formula, space group, functional, remark, ΔH_f [eV per atom]
MgZrRuCu, P4mm, HSE06, doubtful: it includes the strain energy of another functional's geometry, -0.30